DFT results

With r²SCAN+rVV10, we obtain for CaHPO4·2H2O in Cc, monoclinic a bulk over shear modulus of 2.46, a longitudinal sound speed of 6.00 km/s, a transverse sound speed of 3.08 km/s, a mean sound speed of 3.45 km/s, a Debye temperature of 491 K and a minimum lattice thermal conductivity of 1.5 W/(m K).